First-principles data

Q: What does HSE06+D3(BJ) give for rhombohedral titanium orthosilicate [R3m]?
A: The calculated VBM–CBM gap is 5.32 eV.

Q: What does PET-OMat-S (machine-learned potential) give for a freestanding sheet of vanadium diselenide (uniaxial strain ε_xx = +1%, x ∥ shortest lattice vector) (remark: not the ground state)?
A: The energy difference ΔE with respect to the unstrained lattice is 0.563 meV atom⁻¹ and the σ_2D (uniaxial, tensile positive) is 0.558 N/m.